Simulation summary

We ran DFT (PBE) on Bi2WO6 in Cmce (remark: doubtful) and found that its average electron effective mass is 0.33 m₀.
When GeBi<sub>3</sub>SbS<sub>7</sub> in P3m1 is calculated with optB88-vdW, the average electron effective mass is 0.23 m₀.
When Hf<sub>2</sub>LaNaO<sub>6</sub> in Fm-3m is calculated with DFT (PBE), the average electron effective mass is 3.51 m₀.
We ran DFT (PBE) on In<sub>2</sub>YSc<sub>3</sub>N<sub>6</sub> in C2/m and found that its average electron effective mass is 0.31 m₀.
We ran DFT (PBEsol) on Ta<sub>2</sub>HfSrO<sub>8</sub> in Cm (+1.5% (001) biaxial strain) and found that its average electron effective mass is 1.17 m₀.
When MgGeO3 in R32 (+1.6% biaxial strain in the (11-20) plane) is calculated with mBJ, the average electron effective mass is 0.40 m₀.
We ran DFT (PBEsol) on NbTaO<sub>5</sub> in C2/m (-3.6% uniaxial deformation along [010]) and found that its average electron effective mass is 0.67 m₀.
We ran PBE+D3(BJ) on Al<sub>4</sub>Ga<sub>4</sub>P<sub>7</sub>As in P3m1 (+1% [0001] uniaxial strain, lateral dimensions fixed) and found that its average electron effective mass is 0.31 m₀.
When SnSiO4 in P2 is calculated with mBJ, the average electron effective mass is 0.66 m₀.
We ran DFT (PBE) on SnZn<sub>2</sub>GeN<sub>4</sub> in Pc and found that its average electron effective mass is 0.10 m₀.
When TiSnPb<sub>2</sub>O<sub>6</sub> in P4/mmm is calculated with DFT (PBE), the average electron effective mass is 0.31 m₀.
We ran r2SCAN meta-GGA on Sc<sub>3</sub>GaCdZnO<sub>8</sub> in R3m (lattice fixed to that of ZnCdGaAl<sub>3</sub>O<sub>8</sub>) and found that its average electron effective mass is 0.40 m₀.
We ran DFT (PBE) on Sn<sub>3</sub>TiO<sub>8</sub> in I-42m and found that its average electron effective mass is 0.34 m₀.
When spinel MoNa<sub>2</sub>O<sub>4</sub> is calculated with rev-vdW-DF2, the average electron effective mass is 4.43 m₀.
We ran PBE+D3(BJ) on GaInSe<sub>2</sub> in R3m and found that its average electron effective mass is 0.07 m₀.
We ran PBE+D3(BJ) on Ge<sub>3</sub>Si<sub>3</sub>N<sub>8</sub> in P-6 (+3% [0001] uniaxial strain, lateral dimensions fixed) and found that its average electron effective mass is 0.39 m₀.
We ran GFN1-xTB (tight binding) on HfSi<sub>4</sub>C<sub>5</sub> in I-4 and found that its average electron effective mass is 2.88 m₀.
When Rb<sub>4</sub>Si<sub>2</sub>GeCS<sub>2</sub> in Cm (+1.6% uniaxial deformation along [100]) is calculated with GLLB-SC, the average electron effective mass is 0.83 m₀.
We ran DFT (PBEsol) on RbCsO in F-43m (-0.5% (001) biaxial strain) and found that its average electron effective mass is 0.33 m₀.
We ran PBE+D3(BJ) on Bi<sub>2</sub>Se<sub>3</sub> in Pnma and found that its average electron effective mass is 0.26 m₀. In the lab, Bi2Se3 (R-3m) shows an electron mass of 0.16 m_e (density-of-states, from transport, extrapolated to band edge).
When MgZn5O6 in R3 is calculated with r2SCAN meta-GGA, the average electron effective mass is 0.23 m₀.
We ran DFT (PBE) on In<sub>2</sub>AlScO<sub>6</sub> in R3 (-4.5% [0001] uniaxial strain, lateral dimensions fixed) and found that its average electron effective mass is 0.33 m₀.
We ran DFT (PBEsol) on LiAgP2S6 in C2 (-1.5% biaxial strain in the (010) plane) and found that its average electron effective mass is 1.89 m₀.
When NbPb<sub>2</sub>ScO<sub>6</sub> in Pmm2 is calculated with DFT-LDA (remark: doubtful), the average electron effective mass is 0.88 m₀.